With r2SCAN meta-GGA, we obtain for monoclinic Ba8NiAu2Zn [No. 10] a magnitude of the Zn quadrupole coupling constant of 5.84 MHz and a highest pure quadrupole resonance frequency of zinc of 1.60 MHz.
Calculations on orthorhombic La3SbAs [No. 62] with r²SCAN+rVV10 yield a magnitude of the As quadrupole coupling constant of 32.5 MHz and a highest pure quadrupole resonance frequency of arsenic of 16.3 MHz.
Calculations on tetragonal SrNi2Zn2 [No. 139] with r2SCAN meta-GGA yield a magnitude of the Ni quadrupole coupling constant of 2.58 MHz, a highest pure quadrupole resonance frequency of nickel of 1.29 MHz, a V_zz(Zn) of 1.46 ×10²¹ V/m², a zinc electric field gradient (EFG) asymmetry parameter of 0.00, a magnitude of the Zn quadrupole coupling constant of 4.30 MHz and a highest pure quadrupole resonance frequency of zinc of 1.29 MHz.
With r2SCAN meta-GGA, we obtain for HfPd2Al5 [I4/mmm] a magnitude of the Pd quadrupole coupling constant of 13.2 MHz and a highest pure quadrupole resonance frequency of palladium of 3.97 MHz.
With r²SCAN+rVV10, we obtain for monoclinic Rb2BaPb2S4 [No. 12] a magnitude of the Ba quadrupole coupling constant of 40.7 MHz, a highest pure quadrupole resonance frequency of barium of 20.4 MHz, a V_zz(Pb) of -21.0 ×10²¹ V/m² and a lead electric field gradient (EFG) asymmetry parameter of 0.04.
With r²SCAN+U, we obtain for Li3Cr2VO6 [C2/m] a magnitude of the V quadrupole coupling constant of 8.60 MHz and a highest pure quadrupole resonance frequency of vanadium of 1.67 MHz.
With r2SCAN meta-GGA, we obtain for CsHSO4 [P21/c] a magnitude of the H quadrupole coupling constant of 0.177 MHz, a highest pure quadrupole resonance frequency of hydrogen of 0.140 MHz, a V_zz(S) of 5.64 ×10²¹ V/m², a sulfur electric field gradient (EFG) asymmetry parameter of 0.28, a magnitude of the S quadrupole coupling constant of 9.46 MHz and a highest pure quadrupole resonance frequency of sulfur of 4.79 MHz.
With r²SCAN+rVV10, we obtain for tetragonal Ag2InGaTe4 [No. 82] a magnitude of the Ga quadrupole coupling constant of 0.696 MHz, a highest pure quadrupole resonance frequency of gallium of 0.348 MHz, a V_zz(Te) of -26.9 ×10²¹ V/m² and a tellurium electric field gradient (EFG) asymmetry parameter of 0.77.
With r²SCAN+rVV10, we obtain for tetragonal Ca4AsS2Br [No. 139] a magnitude of the S quadrupole coupling constant of 0.741 MHz, a highest pure quadrupole resonance frequency of sulfur of 0.370 MHz, a V_zz(Br) of 1.73 ×10²¹ V/m², a bromine electric field gradient (EFG) asymmetry parameter of 0.00, a magnitude of the Br quadrupole coupling constant of 12.9 MHz and a highest pure quadrupole resonance frequency of bromine of 6.46 MHz.
With r2SCAN meta-GGA, we obtain for orthorhombic LaZr2Si4 [No. 71] a magnitude of the Zr quadrupole coupling constant of 18.3 MHz and a highest pure quadrupole resonance frequency of zirconium of 5.18 MHz.
With r²SCAN+rVV10, we obtain for CsBiSnCl6 [P312] a magnitude of the Cl quadrupole coupling constant of 13.8 MHz and a highest pure quadrupole resonance frequency of chlorine of 7.91 MHz.
Calculations on orthorhombic SrCaZnSbAs [No. 36] with r²SCAN+rVV10 yield a magnitude of the As quadrupole coupling constant of 95.6 MHz and a highest pure quadrupole resonance frequency of arsenic of 51.3 MHz.
Calculations on MgNiO2 [R-3m] with r²SCAN+U yield a magnitude of the Ni quadrupole coupling constant of 0.402 MHz, a highest pure quadrupole resonance frequency of nickel of 0.201 MHz, a V_zz(O) of -0.191 ×10²¹ V/m², an oxygen electric field gradient (EFG) asymmetry parameter of 0.00, a magnitude of the O quadrupole coupling constant of 0.118 MHz and a highest pure quadrupole resonance frequency of oxygen of 0.035 MHz.
With r2SCAN meta-GGA, we obtain for tetragonal Ca2Ir3GaGe4 [No. 115] a magnitude of the Ga quadrupole coupling constant of 7.84 MHz and a highest pure quadrupole resonance frequency of gallium of 3.92 MHz.
With r2SCAN meta-GGA, we obtain for rhombohedral Na3LiPb3O8 [No. 166] a magnitude of the Li quadrupole coupling constant of 0.067 MHz, a highest pure quadrupole resonance frequency of lithium of 0.033 MHz, a V_zz(Pb) of 30.6 ×10²¹ V/m² and a lead electric field gradient (EFG) asymmetry parameter of 0.29.
With r2SCAN meta-GGA, we obtain for trigonal LiBaPd2Ge2 [No. 164] a magnitude of the Ba quadrupole coupling constant of 28.8 MHz, a highest pure quadrupole resonance frequency of barium of 14.4 MHz, a V_zz(Pd) of 2.64 ×10²¹ V/m², a palladium electric field gradient (EFG) asymmetry parameter of 0.00, a magnitude of the Pd quadrupole coupling constant of 42.2 MHz and a highest pure quadrupole resonance frequency of palladium of 12.7 MHz.
Calculations on hexagonal Zr4GaAsN2 [No. 187] with r2SCAN meta-GGA yield a magnitude of the As quadrupole coupling constant of 7.89 MHz, a highest pure quadrupole resonance frequency of arsenic of 3.94 MHz, a V_zz(N) of -0.18 ×10²¹ V/m², a nitrogen electric field gradient (EFG) asymmetry parameter of 0.00, a magnitude of the N quadrupole coupling constant of 0.088 MHz and a highest pure quadrupole resonance frequency of nitrogen of 0.066 MHz.
Calculations on rhombohedral Rb2K2HgSb2 [No. 166] with r²SCAN+rVV10 yield a magnitude of the K quadrupole coupling constant of 0.943 MHz, a highest pure quadrupole resonance frequency of potassium of 0.472 MHz, a V_zz(Sb) of 24.7 ×10²¹ V/m², an antimony electric field gradient (EFG) asymmetry parameter of 0.00, a magnitude of the Sb quadrupole coupling constant of 324 MHz and a highest pure quadrupole resonance frequency of antimony of 97.1 MHz.
With r2SCAN meta-GGA, we obtain for RbKAs2O6 [C2/c] a magnitude of the K quadrupole coupling constant of 1.08 MHz, a highest pure quadrupole resonance frequency of potassium of 0.541 MHz, a V_zz(As) of -20.1 ×10²¹ V/m², an arsenic electric field gradient (EFG) asymmetry parameter of 0.47, a magnitude of the As quadrupole coupling constant of 151 MHz and a highest pure quadrupole resonance frequency of arsenic of 78.2 MHz.
With r2SCAN meta-GGA, we obtain for monoclinic ZrGa2Al6 [No. 12] a magnitude of the Ga quadrupole coupling constant of 25.6 MHz and a highest pure quadrupole resonance frequency of gallium of 13.0 MHz.
With r2SCAN meta-GGA, we obtain for orthorhombic LaNiCu2Ga [No. 44] a magnitude of the Ni quadrupole coupling constant of 10.1 MHz, a highest pure quadrupole resonance frequency of nickel of 5.19 MHz, a V_zz(Ga) of -3.54 ×10²¹ V/m², a gallium electric field gradient (EFG) asymmetry parameter of 0.64, a magnitude of the Ga quadrupole coupling constant of 14.6 MHz and a highest pure quadrupole resonance frequency of gallium of 7.80 MHz.
Calculations on hexagonal Hf6VBi2 [No. 189] with r2SCAN meta-GGA yield a magnitude of the Bi quadrupole coupling constant of 26.4 MHz and a highest pure quadrupole resonance frequency of bismuth of 4.39 MHz.
Calculations on LaMgAl11O19 [P63mc] with r2SCAN meta-GGA yield a magnitude of the Mg quadrupole coupling constant of 2.00 MHz and a highest pure quadrupole resonance frequency of magnesium of 0.599 MHz.
With r²SCAN+U, we obtain for triclinic CoAlW2O8 [No. 2] a magnitude of the Al quadrupole coupling constant of 5.38 MHz and a highest pure quadrupole resonance frequency of aluminum of 1.44 MHz.